| formula | space group | system | method | remark | result |
|---|---|---|---|---|---|
| CdTe (F-43m) at a substitutional P doping level of 9.0×10²⁰ cm⁻³ (Te-site dopant fraction x = 6.25%) | - | periodic impurity array (q = 0), undoped r2SCAN+rVV10 latt. params., w/o SOC | HSE06 on r2SCAN geometries | this method missed its lab check | blue shift of the absorption edge 0.305 eV; optical effective mass of the valence-band holes 0.618 m_e; Drude plasma frequency 1.42 eV |
| Ti-alloyed polar Pca2₁ HfO2 with Ti on 6.25% of cation sites | - | in-plane cell vectors of the polar phase's (001) plane scaled by +1% biaxial strain, own orientation of lowest energy, one special quasi-random Hf30Ti2O64 cell | LDA | not checked against measurements | calculated E_gap (counting any defect levels) 3.0 eV |
| R-type GaSe bilayer shifted halfway from AbbA BccB to AbbA CaaC stacking | - | at 4 GPa vertical pressure, sites listed from the bottom up, capitals for anions | optB86b-vdW | not checked against measurements; sensitive to the choice of valence shells | relative energy (enthalpy) with respect to AbbA BccB stacking 49.75 meV per unit cell; perpendicular distance between facing atomic planes of neighbouring layers 2.864 Å |
| unmodified tungsten (110) | - | ordered monolayer of the carboxylic acid C7HF5O2 (R-COOH → RCOO* + ½ H2, R = pentafluorophenyl) | rev-vdW-DF2 | not checked against measurements; a small difference, which magnifies errors; at one density or more, a carboxylate has bent over, and binds through its carbon too | reaction energy per additional molecule as coverage goes from 2.83 to 3.54 nm⁻² (negative if favourable) -3.0 eV; reaction energy per additional molecule as coverage goes from 3.54 to 4.04 nm⁻² (negative if favourable) -2.7 eV |
| BiSbTe3 | P2/m, #10 | lithium at an interstitial site (Li_i), atomically ordered alloy, growth limit most favourable to defect formation, lithium chemical potential of -1.66 eV measured from the element | r2SCAN+rVV10 with HSE06 band edges | an unsure finite-size correction; a lower state may be missing; not checked against measurements | formation energy at the VBM for charge state +1 0.07 eV; formation energy with the Fermi level at midgap 0.38 eV |
| surface-bound Al(CH3)3Cl on aluminum-terminated NiAl(100) | - | - | rev-vdW-DF2 | a bond is so stretched that an adsorbate may be little more than its pieces; some starts fell apart, so it may be short-lived | closest Al(ads)–Ni(surf) contact 2.58 Å; d_min(Al_ads-Al_surf) 2.64 Å; closest C(ads)–Al(surf) contact 2.13 Å; closest Cl(ads)–Al(surf) contact 2.24 Å; maximum Al-C bond length within the adsorbate 2.28 Å |
| titanium impurity at the Σ5 (210)[001] symmetric tilt boundary in fcc aluminum | - | occupying Al lattice sites, 1.12 solutes per nm² | PBEsol + Landauer transport | the same calculation in r2SCAN missed its lab check on pure metals' clean boundaries; may not be converged | solute-induced increase in specific grain boundary resistance 0.088 fΩ m²; resistance-area product 0.474 fΩ m²; 1 − T̄ (T̄ = mean electron transmission probability) 41.5 %; area-normalized Landauer conductance 0.8743 ×10¹⁵ S/m² |
| SiF3 adsorbed on Si-terminated ZrSi2(021) (axes c < a < b) | - | - | rev-vdW-DF2 | this method missed its lab check | formation energy relative to HF(g), SiH4(g) and H2(g) -4.72 eV |